Calculated properties

Within optB88-vdW//rev-vdW-DF2, the reaction SiH2C(CH3)(NCH3)2* → SiHC(CH3)(NCH3)2* + H* on Ni/Si-terminated NiSi(010) (axes b < a < c) (remark: not checked against measurements) is found to have a reaction energy E_rxn, non-interacting separate adsorbates of -0.04 eV.
Within RPBE//rev-vdW-DF2, loss of one H atom from adsorbed AlH(CH₃)₂ to the surface, forming Al(CH₃)₂* and H*, on Al-terminated NiAl(100) (remark: this method puts whole depositions too far uphill) is found to have a reaction energy E_rxn, non-interacting separate adsorbates of -0.17 eV.